First-principles data

At the r2SCAN on HSE06 geometries level, a vacant Ga site next to the H interstitial (Va<sub>Ga</sub>–H<sub>i</sub>) in GaN (charge 0, spin 1, about Cs symmetry, nucleus: Ga with 4 N at 1.93 to 1.95 Å, 1.93 Å from the atom with the most spin, mean of 2 alike, the lower in isotropic coupling's size of 2 such) (remark: the isotropic part lacks core polarization; in a test radical the isotropic part was over 25% off the all-electron value) shows a ⁶⁹Ga isotropic hyperfine coupling of -50.6 MHz and a ⁶⁹Ga anisotropic hyperfine parameter b (A∥ = a + 2b) of 0.58 MHz.